Calculations on a surface W atom (bonded to H and 10 W, and to 2 C of the adsorbate; 0.1 Å above the adsorbate-free surface's top heavy atom) beside intact adsorbed acetylacetone (enol) on bare W(110) (coverage 0.88 per nm²) with r2SCAN+rVV10 yield a r(W-H) of 2.03 angstrom, a shortest W–W bond length of 2.72 angstrom, a d_max(W–W) of 3.19 angstrom, a shortest W–C bond length to the adsorbate of 2.38 angstrom and a W-C bond length to adsorbate (max) of 2.54 angstrom.